Computed values

Ga2O3 in the amorphous phase, O atom (neighbours Ga at 1.84 Å (which has 5 O), Ga at 1.93 Å (6 O), Ga at 2.12 Å (5 O), Ga at 2.15 Å (5 O)), melt-quench model no. 1, without defects, 1 eV smearing, energy calibration from the experimental ZnO peak position; r²SCAN with a full core hole (remark: such values missed their lab check; a learned potential made the glass); onset of the O K-edge absorption (where the cross-section reaches 0.25 Mb) 533.03 eV; centroid of the O K-edge absorption (over 528 to 548 eV) 538.91 eV; peak energy of the O K-edge absorption (1st of 4 peaks) 534.7 eV; peak energy of the O K-edge absorption (2nd of 4 peaks) 538.8 eV; peak energy of the O K-edge absorption (3rd of 4 peaks) 540.5 eV; peak energy of the O K-edge absorption (4th of 4 peaks) 542.8 eV
amorphous InGaZnO4 (cooled at 3 K/ps), O atom (of those within 4 Å) whose 1s level changes most at an O vacancy (charge +2); r²SCAN with half a core hole (remark: such values missed their lab check; a learned potential made the glass; some sites aren't minima in HSE06; some sites include a lasting rearrangement of the glass); onset of the O K-edge absorption (where the cross-section reaches 0.25 Mb, with 1 eV broadening, calibrated to ZnO's measured peak, mean over 16 sites) 531.78 eV; onset of the O K-edge absorption (where the cross-section reaches 0.25 Mb, with 1 eV broadening, calibrated to ZnO's measured peak, lowest of 16 sites) 530.76 eV; onset of the O K-edge absorption (where the cross-section reaches 0.25 Mb, with 1 eV broadening, calibrated to ZnO's measured peak, highest of 16 sites) 532.55 eV; scatter (1σ) of the onset of the O K-edge absorption (over 16 sites) 0.55 eV; centroid of the O K-edge absorption (over 528 to 548 eV, with 1 eV broadening, calibrated to ZnO's measured peak, mean over 16 sites) 538.69 eV; centroid of the O K-edge absorption (over 528 to 548 eV, with 1 eV broadening, calibrated to ZnO's measured peak, lowest of 16 sites) 537.91 eV
a-In–Ga–Zn–O with cation ratio In:Ga:Zn = 1:1:4, O atom (neighbours Ga at 1.81 Å (which has 4 O), Zn at 1.92 Å (4 O), Zn at 1.95 Å (4 O)), melt-quench model no. 4, without defects, 1 eV smearing, energy calibration from the experimental ZnO peak position; r²SCAN with a full core hole (remark: such values missed their lab check; a learned potential made the glass); onset of the O K-edge absorption (where the cross-section reaches 0.25 Mb) 532.29 eV; centroid of the O K-edge absorption (over 528 to 548 eV) 538.56 eV; peak energy of the O K-edge absorption (1st of 3 peaks) 535.7 eV; peak energy of the O K-edge absorption (2nd of 3 peaks) 540.4 eV; peak energy of the O K-edge absorption (3rd of 3 peaks) 546.8 eV
a-In–Ga–Zn–O with cation ratio In:Ga:Zn = 2:2:1, O atom (of a hydroxyl; neighbours In at 2.22 Å (which has 5 O), In at 2.28 Å (6 O), In at 2.42 Å (5 O); H at 0.973 Å; 0.97 Å from the defect) at interstitial H (charge +1; as a hydroxyl; nearest metals In at 2.6 Å, In at 2.8 Å, In at 2.9 Å, In at 3.0 Å and Ga at 3.1 Å), 1 eV broadening applied, energy calibrant: measured ZnO peak; LAK with a full core hole on r²SCAN geometries (remark: such values missed their lab check; a learned potential made the glass); onset of the O K-edge absorption (where the cross-section reaches 0.25 Mb) 533.16 eV; centroid of the O K-edge absorption (over 528 to 548 eV) 539.04 eV; peak energy of the O K-edge absorption (1st of 3 peaks) 535.7 eV; peak energy of the O K-edge absorption (2nd of 3 peaks) 538.8 eV; peak energy of the O K-edge absorption (3rd of 3 peaks) 545.0 eV
amorphous In-Ga-Zn oxide (In:Ga:Zn = 1:1:2), O atom (neighbours Zn at 1.96 Å (which has 4 O), In at 2.05 Å (4 O), In at 2.14 Å (5 O); 2.45 Å from the defect) at an O vacancy (charge +2; the missing O was bonded to 2 In and 1 Ga; nearest metals In at 2.2 Å, Ga at 2.5 Å, In at 2.5 Å, Zn at 3.4 Å and In at 3.9 Å), 1 eV broadening, energy scale calibrated to ZnO's measured peak; r²SCAN with a full core hole (remark: such values missed their lab check; a learned potential made the glass; includes a lasting rearrangement of the glass); onset of the O K-edge absorption (where the cross-section reaches 0.25 Mb) 530.92 eV; centroid of the O K-edge absorption (over 528 to 548 eV) 538.04 eV; peak energy of the O K-edge absorption (1st of 2 peaks) 532.2 eV; peak energy of the O K-edge absorption (2nd of 2 peaks) 536.6 eV
a-InGaO (In:Ga = 1:1), O atom (of a hydroxyl; neighbours In at 2.26 Å (which has 6 O), In at 2.28 Å (5 O), In at 2.33 Å (6 O); H at 0.980 Å; 0.98 Å from the defect) at interstitial H (charge +1; as a hydroxyl; nearest metals In at 2.7 Å, In at 2.7 Å, Ga at 2.8 Å, In at 2.8 Å and In at 2.9 Å), 1 eV broadening applied, energy calibrant: measured ZnO peak; r²SCAN with half a core hole (remark: such values missed their lab check; a learned potential made the glass; includes a lasting rearrangement of the glass); onset of the O K-edge absorption (where the cross-section reaches 0.25 Mb) 533.41 eV; centroid of the O K-edge absorption (over 528 to 548 eV) 539.59 eV; peak energy of the O K-edge absorption (1st of 2 peaks) 534.9 eV; peak energy of the O K-edge absorption (2nd of 2 peaks) 540.2 eV
a-In–Ga–Zn–O with cation ratio In:Ga:Zn = 3:1:2, O atom (neighbours Ga at 1.82 Å (which has 4 O), Ga at 1.84 Å (4 O), In at 2.27 Å (6 O)), melt-quench model no. 4, without defects, 1 eV smearing, energy calibration from the experimental ZnO peak position; r²SCAN with half a core hole (remark: such values missed their lab check; a learned potential made the glass); onset of the O K-edge absorption (where the cross-section reaches 0.25 Mb) 532.60 eV; centroid of the O K-edge absorption (over 528 to 548 eV) 538.90 eV; peak energy of the O K-edge absorption (1st of 4 peaks) 534.7 eV; peak energy of the O K-edge absorption (2nd of 4 peaks) 536.4 eV; peak energy of the O K-edge absorption (3rd of 4 peaks) 538.1 eV; peak energy of the O K-edge absorption (4th of 4 peaks) 542.4 eV
a-In–Ga–Zn–O with cation ratio In:Ga:Zn = 4:2:3, O atom (neighbours Zn at 1.86 Å (which has 4 O), Zn at 1.94 Å (4 O), In at 2.06 Å (4 O)), melt-quench model no. 3, without defects, 1 eV smearing, energy calibration from the experimental ZnO peak position; LAK with a full core hole on r²SCAN geometries (remark: such values missed their lab check; a learned potential made the glass); onset of the O K-edge absorption (where the cross-section reaches 0.25 Mb) 531.50 eV; centroid of the O K-edge absorption (over 528 to 548 eV) 538.42 eV; peak energy of the O K-edge absorption (1st of 3 peaks) 534.4 eV; peak energy of the O K-edge absorption (2nd of 3 peaks) 536.4 eV; peak energy of the O K-edge absorption (3rd of 3 peaks) 545.0 eV
a-In–Ga–Zn–O with cation ratio In:Ga:Zn = 1:2:1, O atom (neighbours Ga at 1.84 Å (which has 5 O), Ga at 1.85 Å (4 O), Zn at 2.16 Å (5 O), Zn at 2.44 Å (5 O)), melt-quench model no. 1, without defects, 1 eV smearing, energy calibration from the experimental ZnO peak position; r²SCAN with a full core hole (remark: such values missed their lab check; a learned potential made the glass); onset of the O K-edge absorption (where the cross-section reaches 0.25 Mb) 532.74 eV; centroid of the O K-edge absorption (over 528 to 548 eV) 538.49 eV; peak energy of the O K-edge absorption (the only peak) 535.3 eV
a-InZnO (In:Zn = 1:1), O atom (neighbours In at 2.01 Å (which has 5 O), In at 2.12 Å (5 O), In at 2.12 Å (6 O)), melt-quench model no. 4, without defects, 1 eV smearing, energy calibration from the experimental ZnO peak position; r²SCAN with a full core hole (remark: such values missed their lab check; a learned potential made the glass); onset of the O K-edge absorption (where the cross-section reaches 0.25 Mb) 531.41 eV; centroid of the O K-edge absorption (over 528 to 548 eV) 538.15 eV; peak energy of the O K-edge absorption (1st of 3 peaks) 533.1 eV; peak energy of the O K-edge absorption (2nd of 3 peaks) 537.8 eV; peak energy of the O K-edge absorption (3rd of 3 peaks) 542.0 eV
a-InGaO (In:Ga = 3:1), O atom (neighbours In at 2.08 Å (which has 5 O), In at 2.08 Å (5 O), In at 2.13 Å (6 O)), melt-quench model no. 2, without defects, 1 eV smearing, energy calibration from the experimental ZnO peak position; r²SCAN with a full core hole (remark: such values missed their lab check; a learned potential made the glass); onset of the O K-edge absorption (where the cross-section reaches 0.25 Mb) 531.30 eV; centroid of the O K-edge absorption (over 528 to 548 eV) 538.40 eV; peak energy of the O K-edge absorption (1st of 3 peaks) 532.8 eV; peak energy of the O K-edge absorption (2nd of 3 peaks) 539.6 eV; peak energy of the O K-edge absorption (3rd of 3 peaks) 543.7 eV
a-In–Ga–Zn–O with cation ratio In:Ga:Zn = 1:3:6, O atom (neighbours Ga at 1.85 Å (which has 4 O), Zn at 1.90 Å (4 O), Ga at 1.90 Å (4 O)), melt-quench model no. 4, without defects, 1 eV smearing, energy calibration from the experimental ZnO peak position; r²SCAN with half a core hole (remark: such values missed their lab check; a learned potential made the glass); onset of the O K-edge absorption (where the cross-section reaches 0.25 Mb) 532.63 eV; centroid of the O K-edge absorption (over 528 to 548 eV) 539.18 eV; peak energy of the O K-edge absorption (the only peak) 536.8 eV